DFT results

Formula  Space group  System  experiment  Method  Result
orthorhombic Ta₃VRu₂  Cmmm  -  -  GGA-PBE  calculated bandgap 0.0 eV
trigonal BaCaMgN₂  P3m1  -  -  GGA-PBEsol  volume per atom 18 Å^3/atom
gamma-palladous chloride  -  temperature: 600, doping: 21  -  a relaxation time of 10 fs in r2SCAN with spin-orbit coupling  doping-optimized n-type power factor at 600 K for a 10 fs scattering time 19.9 μW/(cm K²); power factor S²σ at optimal hole doping at 600 K for a relaxation time of 10 fs 25.0 μW/(cm K²)
tetragonal Zr₄PdAl  I422  -  -  r2SCAN+rVV10  volume per atom 20 Å^3/atom
tetragonal Li₂MgPH  P4/mbm  -  -  r2SCAN+rVV10  enthalpy of formation -0.6 eV atom⁻¹
triclinic WSCl₄ (tungsten sulfide tetrachloride)  P1̄  -  density 3.76 g/cm³ (single crystal, X-ray density, X-ray diffraction)  r2SCAN+rVV10  theoretical density 3.88 g cm⁻³; formation energy with respect to competing phases 1 meV/atom; cohesive energy (E_coh) 3.81 eV atom⁻¹
rhombohedral CsCaTaO₄  R3̄  gap: HSE06, wavelength: 589, thickness: 500  -  an independent-particle absorption spectrum (r2SCAN, shifted to HSE06's gap)  calculated absorption onset offset E_onset − Eg 0.38 eV; polarization anisotropy of the absorption onset 0.25 eV; abs. coeff. (589 nm) 0.00 per μm; photovoltaic efficiency limit for an absorber thickness of 500 nm 0.0 %; index of refraction n for 589 nm light 1.72; double refraction for 589 nm light 0.030
rhombohedral Sr₃SnSe₄  R3m  -  -  r2SCAN+rVV10  net spin moment 0.0 μ_B/atom